Simulation summary

formula	space group	system	method	IP [eV]
orthorhombic AlZnAg2F7 (011) surface	Imma, no. 74	outermost layer 2 F, subsurface F, from the bulk band edges	DFT-HSE06	8.39
CsBiGeS4	P21/c	(010) surface, ending in half a plane of S over half a plane of S, S, Bi, Ge, Cs2S2, Ge, Bi, S and 2 S, from the bulk band edges	DFT-HSE06	6.36
cubic ordered Mg0.75Cd0.25Se (210) surface	P-43m, no. 215	outermost layer half a layer of Mg, subsurface 2 Se, from the bulk band edges	r2SCAN+rVV10	6.47
Y2CuFeO6	P21/c	(010) surface, ending in 2 O over Y, from the bulk band edges	DFT-HSE06	6.49
Ca2V2O7	P-1	(001) surface, ending in O over O and CaO, from the bulk band edges	DFT-HSE06	7.87
rhombohedral Nb4SnBa6O18 (0001) surface	R-3m, no. 166	outermost layer Ba, subsurface 3 O, from the bulk band edges	DFT-r2SCAN	5.13
orthorhombic ordered Hg0.5Cd0.5Te (010) surface	Pmn21, no. 31	outermost layer half a layer of HgTe, subsurface CdTe, from the bulk band edges	DFT-HSE06	5.77
chalcopyrite InAgS2 (101) surface	I-42d, no. 122	outermost layer S, subsurface In, from the bulk band edges	DFT-HSE06	6.43